interstitial Ge solute atom in organically modified silicate glass (SiCOH) with two methyl groups to every three Si, mean over cells' lowest sites by DFT-r2SCAN (remark: not checked against measurements; the glass is a bond-switching model) → transition level above valence band (+2/+1) 1.68 eV, transition level above valence band (+1/0) 1.72 eV
monoclinic HfO2 (P21/c), Pd on Hf's site, net spin 0 μB at charge -2 and 1 μB at charge -3 by DFT-HSE06 → transition level above valence band (-2/-3) 4.41 eV, transition level below conduction band (-2/-3) 1.31 eV
quartz (SiO2) (P3221), N interstitial defect (N(i)) by r²SCAN with HSE06 band edges (remark: a lower state may be missing; the host's gap may be too narrow) → transition level above valence band (+2/+1) 1.20 eV, transition level below conduction band (+2/+1) 6.59 eV, transition level above valence band (+1/0) 2.23 eV, transition level below conduction band (+1/0) 5.56 eV, transition level above valence band (0/-1) 4.73 eV, transition level below conduction band (0/-1) 3.06 eV
wurtzite GaN (P63mc), Hg on Ga's site, net spin 2 μB at charge +1 and 1 μB at charge 0 by DFT-HSE06 → transition level above valence band (+1/0) 0.21 eV, transition level below conduction band (+1/0) 3.00 eV
N_Te point defect in suspended monolayer GaTe by rev-vdW-DF2 (remark: such values missed their lab check) → transition level above valence band (+1/0) -0.16 eV, transition level below conduction band (+1/0) 1.61 eV, transition level relative to the vacuum level (+1/0) -5.65 eV, transition level above valence band (0/-1) 0.67 eV, transition level below conduction band (0/-1) 0.79 eV, transition level relative to the vacuum level (0/-1) -4.83 eV
CuAu-ordered Ga0.5Al0.5As, substitutional Cr impurity at the Al site (Cr(Al)), an ordered alloy by DD-RSH-CAM (remark: less sure for a partly filled d or f shell; this method missed its lab check) → transition level above valence band (+1/0) 0.13 eV, transition level below conduction band (+1/0) 1.90 eV, transition level above valence band (0/-1) 0.63 eV, transition level below conduction band (0/-1) 1.40 eV
interstitial O in amorphous In-Ga-Zn oxide (In:Ga:Zn = 2:1:3), at a site where it rests at charge 0 as a peroxide ion, with O bonded to Ga at 1.91 Å, In at 2.38 Å, and O bonded to Zn at 2.01 Å, Zn at 2.02 Å, Zn at 2.15 Å by DFT-r2SCAN (remark: a learned potential made the glass; not checked against measurements, and a related check on crystals missed; one site in one model; includes a lasting rearrangement of the glass) → transition level above valence band (0/-2) 0.37 eV
Sc substituting for Mo in free-standing monolayer 2H-MoTe2 by dielectric-dependent range-separated hybrid r²SCAN (remark: such values missed their lab check) → transition level above valence band (0/-1) 0.95 eV, transition level below conduction band (0/-1) 0.95 eV, transition level relative to the vacuum level (0/-1) -4.45 eV, transition level above valence band (-1/-2) 1.62 eV, transition level below conduction band (-1/-2) 0.29 eV, transition level relative to the vacuum level (-1/-2) -3.78 eV